DD-RSH-CAM with spin-orbit coupling run on LuBO3 (lutetium borate) (No. 144) finished: offset of the lowest direct gap above the band gap calculated with DD-RSH-CAM = 0.05 eV
r²SCAN run on AgTi2NbTe6 (C2/m), (301) surface finished: work function Φ = 4.94 eV
r²SCAN+rVV10 run on orthorhombic tin monosulfide (100)/rhombohedral KDyS2(10-14) junction finished: work of separation (WoS) = 0.476 J m-2, closest atomic contact across the interface = 2.88 Å, interface dipole Δ = 0.627 eV
r²SCAN+rVV10 run on P-6m2 MoP(10-11) on R-3m B(10-11) finished: closest atomic contact across the interface = 2.08 Å